First-principles data

crystal  space group  theory  remark  magnetization M [μ_B/atom]
NpNi2Si2  I4/mmm  PBEsol+SOC  not the ground state; doubtful  0.0